[harmonic transition-state theory on r2SCAN+rVV10//rev-vdW-DF2] decomposition of RuF₄* to RuF₃* + F* over aluminum-terminated RuAl(100) with preadsorbed iodine (4.7 atoms/nm²), 1.07 nm² surface supercell (remark: the same calculation in rev-vdW-DF2 missed its lab check on clean surfaces' barriers; the layer rearranges into a higher form than its reference, and a lower one may exist): base-10 logarithm of the forward reaction rate constant in s⁻¹ at 200 °C = 3.2, base-10 logarithm of the forward reaction rate constant in s⁻¹ at 300 °C = 4.9, base-10 logarithm of the forward reaction rate constant in s⁻¹ at 400 °C = 6.2, log₁₀(k_−1/s⁻¹), reverse step, per site with θ = 1 for each reacting adsorbate, T = 300 °C = -2.5
[harmonic transition-state theory on r2SCAN+rVV10//rev-vdW-DF2] splitting of surface-bound Si₃H₈ into surface-bound SiH₃SiH₂SiH₂ and one hydrogen adatom on the molybdenum/silicon-terminated (110) face of tetragonal MoSi₂ (remark: the same calculation in rev-vdW-DF2 missed its lab check on barriers; an adsorbate has partly split; it probably has a faster way to split): base-10 logarithm of the forward reaction rate constant in s⁻¹ at 200 °C = 2.7, base-10 logarithm of the forward reaction rate constant in s⁻¹ at 300 °C = 4.6, base-10 logarithm of the forward reaction rate constant in s⁻¹ at 400 °C = 5.9